Computed values

Q: What does DFT-PBEsol give for the Sc vacancy on the Al/Sc-terminated (111) surface of L1_2 Al3Sc (ideal cut) (remark: not checked against measurements)?
A: The effective formation energy at 300 °C relative to the stoichiometric bulk crystal is 1.40 eV.

Q: What does ωB97M-V//ωB97X-D3(BJ) give for the gas-phase dissociation Si(O)HMe⁻ → SiHMe⁻ + O (remark: not checked against measurements)?
A: The E_diss at 0 K is 6.24 eV.

Task: estimate the PBEsol ΔSCF on r²SCAN+rVV10 geometries result for a C atom (bonded to 3 H and O) of intact adsorbed SiMe3(OMe) on bare NiSi(010), in the setting Pnma, whose b is the shortest axis (coverage 0.89 per nm²) (remark: its lab check passed, but had no case like this; the thin slab distorts; the surface is metastable, as it has a lower form).
Answer: C 1s XPS peak position on a Fermi-referenced binding-energy scale calibrated with one measured line 286.72 eV

Task: estimate the r²SCAN-D4//ωB97X-D3(BJ) result for the gas-phase ion-pair formation e⁻ + Ru(CO)4(OH2) → Ru(CO)3(OH2)⁻ (as loosely held pieces) + CO⁺ + e⁻ (remark: not checked against measurements).
Answer: thermochemical reaction threshold ΔE(0 K) 13.69 eV

Task: estimate the a collision-limit estimate on PBE0-D3(BJ) result for the gas-phase reaction PH2(NEt2) → PH2 + NEt2 (remark: not checked against measurements).
Answer: log10 k∞ (s⁻¹), upper bound, 200 °C -9.7, log10 k∞ (s⁻¹), upper bound, 300 °C -4.7 and log10 k∞ (s⁻¹), upper bound, 400 °C -1.2

Task: estimate the r²SCAN (VASP) result for arsenic replacing silicon at the intrinsic stacking fault on the (111) plane in Si (silicon) (No. 227) (charge +1).
Answer: net atomic charge of As from Bader analysis, site nearest the fault plane -1.1 e, d_min(As–Si) at the site closest to the fault plane 2.423 angstrom, As off-site displacement (site nearest the fault plane) 0.00 angstrom, Bader charge of As far from the fault -1.1 e, shortest As–Si bond length far from the fault 2.422 angstrom and off-site shift Δr(As) at a site remote from the fault 0.00 angstrom

Q: What does r²SCAN+rVV10 on rescaled rev-vdW-DF2 geometries give for substitutional Mn at a site 3.7 Å below the Cu(110) surface (remark: the same calculation in rev-vdW-DF2 missed its lab check on pure metals)?
A: The substitutional defect formation energy E_f (μ_Mn from the isolated atom, μ_Cu from the elemental solid) is -3.30 eV.

Q: What does PBE0-D3(BJ)//ωB97X-D3(BJ) give for the gas-phase dissociation allyl → C2H3 + CH2 (parent molecule: allyl radical) (remark: not checked against measurements)?
A: The bond dissociation energy at 0 K is 5.34 eV.

Task: estimate the ωB97M-V/SMD//B3LYP-D4 result for the second transition state in the aqueous cleavage of the Si-O bond of Si(OH)3-OAl(OH)3⁻ (a cluster model of a silicate of Al) by H3PO4 (3 further explicit waters, etchant at 1 mol/L, associative path; at this point: H transfer).
Answer: Wiberg index of the scissile Si–O bond to the leaving group 0.61, IAO-derived charge of the silicon center 1.87 e and IAO charge on the leaving O -0.97 e

Task: estimate the r²SCAN+rVV10 result for one Li atom on free-standing monolayer 1H-WSe2 with a vacancy of one W and all its six Se neighbours (remark: not checked against measurements; the empty opening is metastable; leaving the opening costs more).
Answer: penetration barrier through the sheet from the landing site 0.12 eV

Q: What does DFT-r2SCAN give for an O atom (bonded to 3 In; 3.72 Å from the defect) at interstitial H (charge -1; as a hydroxyl; nearest metals Zn at 2.4 Å, In at 2.5 Å, In at 2.5 Å, In at 2.6 Å and In at 2.9 Å) in amorphous In-Ga-Zn oxide (In:Ga:Zn = 2:3:1) (remark: such values missed their lab check; a learned potential made the glass; metals trap two of the electrons, and in HSE06 such forms are almost never as stable as charge +1; includes a lasting rearrangement of the glass)?
A: The C_Q(¹⁷O) is 6.37 MHz and the ηQ is 0.40.

Q: What does optB86b-vdW give for a bilayer of MoSSe (Se-Mo-S from the bottom) on MoSe2 in AbA CaC stacking (sites lettered from the bottom, anions in capitals, strained to a common lattice) (remark: not checked against measurements)?
A: The E_VBM − E_vac (top side) is -6.004 eV and the conduction-band minimum (CBM) measured from the upper-surface vacuum level is -4.777 eV.